First-principles data

α-Al2O3 (space group R-3c), N on O's site next to interstitial Cu, charge +2, spin 1, about C1 symmetry, nucleus: O with 4 Al at 1.90 to 2.09 Å and 1 Cu at 1.94 Å, 1.94 Å from the atom with the most spin, mean of 2 alike
functional: PBEsol on HSE06 geometries
¹⁷O isotropic hyperfine coupling constant: -17.5 MHz
axial component of the ¹⁷O hyperfine tensor, (A∥ − A_iso)/2: -13.0 MHz
atomic spin population (Voronoi partitioning): 0.150 electrons

m-hafnium oxide, Nb(Hf)–N(i), charge +1, spin 1/2, about C1 symmetry, nucleus: O with 1 Nb at 1.98 Å and 2 Hf at 2.10 to 2.14 Å, 2.9 Å from the atom with the most spin
functional: PBEsol on HSE06 geometries
remark: this charge is never the stable one
¹⁷O isotropic hyperfine coupling constant: -4.05 MHz
axial component of the ¹⁷O hyperfine tensor, (A∥ − A_iso)/2: -3.53 MHz
atomic spin population (Voronoi partitioning): 0.019 electrons

monoclinic zirconia, Co(Zr) defect, charge 0, spin 5/2, about C1 symmetry, nucleus: O with 1 Co at 2.06 Å and 3 Zr at 2.13 to 2.24 Å, 2.06 Å from the atom with the most spin
functional: HSE06
¹⁷O isotropic hyperfine coupling constant: -10.7 MHz
axial component of the ¹⁷O hyperfine tensor, (A∥ − A_iso)/2: -2.93 MHz
nuclear quadrupole coupling constant of ¹⁷O: -1.91 MHz
asymmetry of the EFG tensor: 0.47
atomic spin population (Voronoi partitioning): 0.084 electrons
site-projected net spin of s character (PAW sphere): 0.007 electrons

HZO (space group No. 7), W(Hf)–H(i), polar orthorhombic phase, Hf and Zr in alternate (001) planes, charge -1, spin 1, about C1 symmetry, nucleus: O with 1 W at 2.14 Å, 2 Zr at 2.14 to 2.23 Å and 1 Hf at 2.28 Å, 2.14 Å from the atom with the most spin
functional: PBEsol on HSE06 geometries
¹⁷O isotropic hyperfine coupling constant: -4.64 MHz
axial component of the ¹⁷O hyperfine tensor, (A∥ − A_iso)/2: 3.03 MHz
nuclear quadrupole coupling constant of ¹⁷O: -1.56 MHz
atomic spin population (Voronoi partitioning): 0.093 electrons

beta-gallium oxide (space group No. 12), Cl(O)–Li(Ga), charge 0, spin 1/2, on the Ga site with 4 O at a mean 1.84 Å and the O site with 3 Ga at a mean 1.91 Å, about C1 symmetry, nucleus: O with 3 Ga at 1.86 to 2.02 Å, 2.45 Å from the atom with the most spin
functional: DD-PBE0 on HSE06 geometries
¹⁷O isotropic hyperfine coupling constant: -39.5 MHz
axial component of the ¹⁷O hyperfine tensor, (A∥ − A_iso)/2: -26.5 MHz
nuclear quadrupole coupling constant of ¹⁷O: 2.94 MHz
atomic spin population (Voronoi partitioning): 0.150 electrons